- gaseous methylhydrazine (MeNHNH2), N atom (bonded to H, N and C), isolated molecule: PBEsol ΔSCF on r²SCAN+rVV10 geometries N 1s BE (vs. E$_{vac}$, one-point calibration to experiment) 405.80 eV, nitrogen 1s core-electron binding energy shift (ΔCEBE) from N bonded to 3 H in gaseous NH$_{3}$ 0.28 eV
- amorphous Al$_{2}$O$_{3}$ surface with an OH density of 7.2 nm⁻², reaction SiH3(nBu) → SiH2(nBu)* + H* (SiH3(nBu) = butylsilane), 1.11 nm² cell: ωB97M-V//r²SCAN+rVV10 (remark: r2SCAN+rVV10 missed its lab check on barriers; one patch of a glass that a learned potential made; the slab has a lower form) transition-state level, with the zero of energy at the separated reactants 0.08 eV
- Ge(100)-p(2×2) (clean, buckled dimers), C atom (in CH3AlCl; bonded to 3 H and Al) of reacted AlMe2Cl (split into CH3AlCl (on Ge) and CH3 (on Ge)), coverage 0.78 per nm²: PBEsol ΔSCF on r²SCAN+rVV10 geometries (remark: not checked against measurements; other products may be lower) C 1s core-level shift with respect to C bound to 3 H and Al in gaseous dimethylaluminum chloride -2.17 eV
- amorphous InGaZnO4 (cooled at 270 K/ps), O atom (bonded to 1 In and 2 Ga; 3.99 Å from the defect) at interstitial H (charge -1; as a hydroxyl; nearest metals Ga at 2.5 Å, Zn at 2.6 Å, Ga at 2.6 Å, In at 2.8 Å and Ga at 3.0 Å): LAK on r²SCAN geometries (remark: such values missed their lab check; a learned potential made the glass; metals trap two of the electrons, and in HSE06 such forms are almost never as stable as charge +1; includes a lasting rearrangement of the glass) ¹⁷O QCC (C_Q) 3.05 MHz
- amorphous In-Ga-Zn-O (In:Ga:Zn = 5:1:6), In atom (bonded to 4 O and 1 H; to 5 O without the defect; 2.17 Å from the defect) at interstitial H (charge -1; as H on metal; nearest metals In at 2.1 Å, In at 2.2 Å, In at 2.2 Å, In at 2.9 Å and Zn at 2.9 Å): LAK on r²SCAN geometries (remark: such values missed their lab check, which had only other elements; a learned potential made the glass; usually not the lowest form at this charge) C_Q(¹¹⁵In) -239 MHz
- Cl-decorated O vacancy near the interface of amorphous HfO$_{2}$ on amorphous In$_{2}$O$_{3}$, 2.0 Å into the amorphous HfO2 from interface 1: hybrid DFT (HSE06) (remark: one site in one model; a lower structure may be missing; includes a wider rearrangement of the stack; not checked against measurements) E$_{b}$(Cl) at E$_{F}$ = E$_{V}$ of a-In$_{2}$O$_{3}$ (vs. free Cl atom, E$_{b}$ > 0 means bound) 2.44 eV, chlorine binding energy (positive when bound, relative to the free atom) for a midgap Fermi level in amorphous In$_{2}$O$_{3}$ 1.42 eV
- the transition state of the gas-phase ligand exchange MoI4 + Si2H6 → MoHI3 + SiH3SiH2I, triplet path: ωB97X-V net spin population on the first reactant fragment 1.97
- CH3C adsorbed on Co/Si-terminated CoSi2(110): rev-vdW-DF2 net atoms-in-molecules (AIM) charge of the adsorbate -1.52 e, ΔΦ upon adsorption (1 adsorbate per 1.21 nm²) -0.31 eV, highest unscaled harmonic adsorbate frequency ω$_{max}$ 2998 cm-1
- unsupported (001) nanosheet comprising 4 cationic layers of t-Hf$_{0.5}$Zr$_{0.5}$O$_{2}$ (P42/nmc), indexed on a 3.6 × 3.6 × 5.2 Å cell, Hf and Zr in alternate planes, bare: r²SCAN+rVV10 (remark: not checked against measurements; it may have no barrier to the lower form; only metastable) cation Bader charge averaged over cation layer 1 on both sides (layer 1 = outermost) 2.60 e, cation Bader charge averaged over cation layer 2 on both sides (layer 1 = outermost) 2.66 e
- YPd2Si2 [I4/mmm], (100) top surface, current in that plane and perpendicular to [010], single crystal with fully diffuse surfaces: r²SCAN + a Boltzmann size-effect model (remark: not checked against measurements; its bulk resistivity comes from a calculation that missed its lab check) film resistivity ρ at t = 5 nm, T = 295 K 13.7 μΩ-cm, film resistivity ρ at t = 10 nm, T = 295 K 11.3 μΩ-cm, film resistivity ρ at t = 20 nm, T = 295 K 9.93 μΩ-cm
- model SiOCH: methylated a-SiO$_{2}$, 2.8 Si-CH$_{3}$ nm⁻², 1.4 OH nm⁻², reaction O-H* + Ru(PhEt)(Et-chd) → O-Ru(PhEt)(Et-chd·H)* (Ru(PhEt)(Et-chd) = (1-ethyl-1,4-cyclohexadiene)(ethylbenzene)ruthenium), 1.45 nm² cell, gas at 10 Pa: transition-state theory on r²SCAN+rVV10 (remark: this method missed its lab check on sticking probabilities; a lower path may exist; one patch of a glass that a learned potential made; the slab may have a lower form; with estimated vibrations) log10 of the pre-exponential factor for the reaction from the adsorbed state in s⁻¹ at 250 °C 12.0, lg(k/s⁻¹) for the reaction starting from the adsorbed state, 250 °C -0.9
- the reaction Ir(CH2CHCH2)(CO)3* + O* → Ir(CH2CHCH2)(CO)2* + CO2* on Ir(111): harmonic transition-state theory on optB88-vdW//rev-vdW-DF2 (remark: the same calculation in rev-vdW-DF2 missed its lab check on barriers; a bond is so stretched that an adsorbate may be little more than its pieces; a ligand is bound by another atom than usual; a lower path, on which other bonds change too, may exist; only an estimate, as no saddle converged; further bonds break past the saddle) 200 °C forward rate constant per site at unit coverages, log10(k/s⁻¹) 1.2, 300 °C forward rate constant per site at unit coverages, log10(k/s⁻¹) 3.2, 400 °C forward rate constant per site at unit coverages, log10(k/s⁻¹) 4.6
- silicon (100)-(2×1) surface in which every dimer carries one NH$_{2}$ group and one hydrogen atom (NH$_{2}$ always on the same side of the row), reaction C4H9S* → C4H8 + SH* at a full inhibitor layer of butanethiol (bound by BuSH + NH2* → C4H9S* + NH3; 3.4 per nm²), 1.18 nm² cell: rev-vdW-DF2//r²SCAN+rVV10 (remark: r2SCAN+rVV10 missed its lab check on layers' densities and losses) activation barrier 2.39 eV, reaction energy to the adsorbed products 0.75 eV, reaction energy to the separated products 1.19 eV, ΔE$_{des}$ (gaseous product) 0.44 eV
- the Σ33 (441)[1-10] symmetric tilt grain boundary in bcc Mo: DFT (r2SCAN) d$_{min}$(Mo-Mo) 2.43 Å
- interfacial O at coincident Mo(110)/3C-SiC(111) (Si-terminated), most stable interstitial site, one solute atom per 0.84 nm², matched at 6:5 surface cells, rotated by 19.5°, SiC strained by 2.3% and 0.2%: DFT (r2SCAN) (remark: not checked against measurements; an idealized interface, with no sites tried inside the SiC) segregation energy relative to an interstitial site in bulk Mo (negative = favorable segregation) -2.41 eV
- clean NiAl(110), Cl atom (bonded to Mo, and to Al of the surface; Cl-Mo 2.46 Å, Cl-surface Al 2.31 Å; one of 2 alike) of intact adsorbed MoOCl4, coverage 1.08 per nm²: PBEsol ΔSCF on r²SCAN+rVV10 geometries (remark: its lab check passed, but had no case like this; may be in another magnetic state; at best metastable, as a reacted form is lower) binding energy of the Cl 2p3/2 photoemission line (zero at the Fermi level, calibrated using one measured line) 198.76 eV
- wurtzite aluminum nitride, substitutional Si impurity at the Al site ($\mathrm{Si_{Al}}$), charge 0, spin 1/2, about Cs symmetry, nucleus: Al with 4 N at 1.88 to 1.95 Å, 2.85 Å from the atom with the most spin, mean of 2 alike: hybrid DFT (HSE06) (remark: this charge is never the stable one) ²⁷Al nuclear quadrupole coupling constant (NQCC) -2.75 MHz, asymmetry parameter of the electric-field-gradient (EFG) tensor 0.38, N↑ − N↓ in the atom's Voronoi cell 0.113 electrons, spin-up minus spin-down s occupation in the atom's PAW sphere 0.002 electrons, p contribution to the site's PAW-sphere spin magnetisation 0.015 electrons, N$_{d}$↑ − N$_{d}$↓ in the atom's PAW sphere 0.013 electrons
- 4H-silicon carbide, C vacancy ($\mathrm{V_{C}}$), 4H polytype, charge +1, spin 1/2, on the quasi-cubic site of C, about Cs symmetry, nucleus: Si with 3 C at 1.86 to 1.90 Å, 3.24 Å from the atom with the most spin, mean of 2 alike: hybrid DFT (HSE06) N↑ − N↓ in the atom's Voronoi cell 0.145 electrons, spin-up minus spin-down s occupation in the atom's PAW sphere 0.013 electrons, p contribution to the site's PAW-sphere spin magnetisation 0.044 electrons, N$_{d}$↑ − N$_{d}$↓ in the atom's PAW sphere 0.006 electrons
- adsorption system of NH$_{3}$ on hydroxylated In$_{2}$O$_{3}$(111) (bixbyite), 3.4 bridging OH nm^-2, coverage 0.56 per nm², intact: r²SCAN+rVV10 net QTAIM charge of the adsorbate 0.10 e, vacuum level shift ΔE$_{vac}$ due to adsorption -0.24 eV
- bare Ru(0001), surface Ru atom (bonded to 9 Ru, and to I of the adsorbate; level with the adsorbate-free surface's top heavy atom) beside intact adsorbed HI, coverage 0.99 per nm²: RPBE ΔSCF on r²SCAN+rVV10 geometries (remark: its lab check passed, but had no case like this; at best metastable, as a reacted form is lower) binding energy of the Ru 3d5/2 photoemission line (zero at the Fermi level, calibrated using one measured line) 279.71 eV, Ru 3d5/2 chemical shift referenced to the substrate's own Ru 3d5/2 line -0.29 eV
- clean Cu(100) surface after uptake of 15.8 H atoms/nm², reaction 1/2 H2(g) → H(surface), 1.01 nm² cell: r²SCAN+rVV10 (remark: this method missed its lab check; a rebuilt layer, which a real surface needn't reach) average reaction energy from zero to this coverage -0.18 eV, average ΔE of reaction over the coverage range from 11.8 per nm² to the present coverage 0.01 eV
- pair of neutral Ba and W atoms in vacuum, lowest electronic state found, the interaction energy over the bare nuclei's repulsion: scalar-relativistic r²SCAN (remark: not checked against measurements; lacks spin-orbit coupling, which matters here) φ(r = 1.2 Å) 0.00267, φ(r = 1.3 Å) 0.00189, φ(r = 1.4 Å) 0.00133, φ(r = 1.5 Å) 0.000923, φ(r = 1.6 Å) 0.000620, φ(r = 1.8 Å) 0.000251
- Al1 Mo3 [Pm$\bar{3}$n, cubic], Cl trapped at a vacancy of Al, Cl next to 11 Mo, including the vacancy's formation, Cl taken from Cl2 gas, removed Al referred to the pure element: DFT (r2SCAN) (remark: not checked against measurements) solution energy E$_{sol}$ excluding zero-point energy 4.58 eV, E$_{sol}$ (with ZPE) 4.59 eV
- one Bi atom on unsupported monolayer 1H-MoS$_{2}$ with a 21.8° tilt boundary of pentagon-heptagon pairs, Mo-Mo bonded: HSE06+rVV10 on r²SCAN+rVV10 geometries (remark: not checked against measurements) cross-layer diffusion barrier starting at the landing site 3.49 eV